Computed values

compound	symmetry	method	formation enthalpy [eV atom⁻¹]
AgInI4	I-4	r2SCAN meta-GGA	-0.55
Ca₂NaP	P6₃/mmc, No. 194	r2SCAN+rVV10	-0.49
FeNbTe₂	P3m1, No. 156	r2SCAN+rVV10	-0.30
Ge₂LiMnNd	I4̄m2, No. 119	r2SCAN meta-GGA	-0.64